r2SCAN+SOC predicts that a neutral silver-on-palladium antisite (Ag_{Pd}) (site 1 of 4) in ScPd9Ag2 (P4/mmm) (24-atom supercell, referenced to the pure elements) (remark: doubtful: it includes the strain energy of another functional's geometry) has a formation energy of 0.53 eV. PBEsol+D3(BJ) predicts that the (110) facet of Zn3S2Se (Cmc21) (thickness t = 11.3 Å) has an ionization potential of 5.99 eV. r2SCAN gives In2O3 (C2/m) a mean distance from In to its 6 nearest neighbours of 2.226 Å. v2-sregTM gives the (100) facet of Sc2Zn2Sn (P4/mbm) (thickness t = 13.6 Å) a work function of 3.60 eV. r2SCAN predicts that Sr3Pd7Al2 (C2/m) has a density of states within about 0.4 eV of the Fermi level of 0.368 states/eV per atom. r2SCAN+D3(BJ)-ATM predicts that Cd3HgZnS5 (R3m) has a volume of 24.0 Å³/atom. LDA predicts that a bismuth dopant on a molybdenum site (Bi_{Mo}) (site 3 of 3) in TaMo3Se8 (Pm) (1 out of 6) has a density of states within about 0.4 eV of the Fermi level of 0.404 states/eV per atom. r2SCAN gives Ba2SiSe4 (P21/m) a calculated widest gap near the Fermi level of 2.845 eV and a calculated gap between filled and empty levels of 2.845 eV. MS0 gives a gold dopant on a palladium site (Au_{Pd}) in CaPd4Ge2 (P42/mnm) (1 out of 16) a density of states within about 0.4 eV of the Fermi level of 0.445 states/eV per atom. r2SCAN gives ZrIr2 (I41/amd) a lattice constant a of 3.954 Å, a lattice constant c of 24.86 Å, a density of 16.26 g/cm³, a mean distance to the nearest neighbour of 2.758 Å and a shortest distance between two atoms of 2.737 Å. r2SCAN0 gives YSc4GaN6 (P3m1) a calculated band gap of 2.19 eV. HSE06 predicts that the (100) facet of Cu2GeSSe2 (Cmc21) (thickness t = 17.3 Å) has an ionization potential of 5.47 eV. WC predicts that the (100) surface of FeRh2Ge (I4/mmm) (7.9 Å film) has a work function of 4.57 eV. r2SCAN gives the (0001) facet of Tb2O3 (P-3m1) (thickness t = 5.8 Å) (remark: doubtful: the cells may be in different spin or electronic states, so their differences needn't come from the stated change) a surface energy of 1.32 J/m2. TM gives Hf2W2C3 (P-1) a calculated band gap of 0.00 eV. r2SCAN gives a rubidium dopant on a cesium site (Rb_{Cs}) in CsKPt2O4 (Pm) (1 out of 4) a lattice constant a of 4.958 Å, a lattice constant b of 6.060 Å, a lattice constant c of 6.414 Å, a mean distance from the doped site to its 9 nearest neighbours of 3.056 Å and a change in volume per atom of -2.270 %. r2SCAN predicts that TaCo6Si6 (P6/mmm) has a lattice constant a of 4.820 Å, a lattice constant c of 7.419 Å, a density of 7.821 g/cm³, a mean distance to the nearest neighbour of 2.343 Å and a shortest distance between two atoms of 2.316 Å. vdW-DF2 predicts that the neutral zinc vacancy (V_{Zn}) (5-fold site) in CaZn2Sn2 (P4/nmm) (30-atom supercell, referenced to the pure elements) (remark: doubtful: it includes the strain energy of another functional's geometry) has a formation energy of -1.07 eV. PBEsol gives Ag20FeCu11 (I4mm) a density of states within about 0.4 eV of the Fermi level of 0.367 states/eV per atom, a spin polarisation near the Fermi level of -23.15 % and a largest spin moment on one atom of 2.832 μB. PBEsol gives the neutral magnesium vacancy (V_{Mg}) (4-fold site) in Mg5Zn4Al4 (P-1) (26-atom supercell, referenced to the pure elements) a formation energy of 1.03 eV. PBEsol gives the (10-10) facet of Zr6CN2 (P-31m) (thickness t = 9.8 Å) a surface energy of 2.08 J/m2. r2SCAN gives Ba3NiO4 (R-3c) a largest spin moment on one atom of 1.373 μB. r2SCAN+rVV10 gives a tungsten dopant on a silicon site (W_{Si}) in cubic CaSiO3 perovskite (1 out of 8) (remark: doubtful: differences from other cells or methods may come from unequal k-meshes, smearings or other settings) a largest spin moment on one atom of 0.989 μB. r2SCAN gives a vanadium dopant on a ruthenium site in Sr2TiRuO6 (Fm-3m) (1 out of 4) a lattice constant a of 7.807 Å, a mean distance from the doped site to its 6 nearest neighbours of 1.899 Å and a change in volume per atom of -0.921 %. HSE06 predicts that the (100) facet of LaRuNiAs2 (P4/nmm) (thickness t = 6.4 Å) has a calculated band gap of 0.00 eV. r2SCAN predicts that a phosphorus dopant on an oxygen site (P_{O}) in antifluorite Li2O (1 out of 16) has a lattice constant a of 4.670 Å and a mean distance from the doped site to its 8 nearest neighbours of 2.275 Å. HSE06 gives the (010) facet of Hg3Zn2SeTe4 (Imm2) (thickness t = 4.4 Å) a calculated band gap of 2.02 eV. HSE06 predicts that a neutral strontium-on-indium antisite (Sr_{In}) (site 1 of 5) in SrIrIn6 (Pmma) (32-atom supercell, referenced to the pure elements) (remark: doubtful: it includes the strain energy of another functional's geometry) has a formation energy of 0.98 eV. r2SCAN predicts that a neutral hydrogen interstitial defect (H_{i}) in BaPtAl6 (P4/mmm) (32-site supercell) has a largest shift of a host atom of 0.179 Å. HSE12s predicts that a copper dopant on a zinc site (Cu_{Zn}) in Pt2ZnGa2 (P-3m1) (1 out of 6) has a density of states within about 0.4 eV of the Fermi level of 0.274 states/eV per atom. HISS gives Ta2Nb2Ru (I4/mmm) a calculated band gap of 0.00 eV. vdW-DF2 predicts that a sodium dopant on a copper site (Na_{Cu}) (site 2 of 2) in kesterite Cu2ZnGeTe4 (1 out of 8) has a calculated widest gap near the Fermi level of 0.361 eV and a calculated gap between filled and empty levels of 0.000 eV.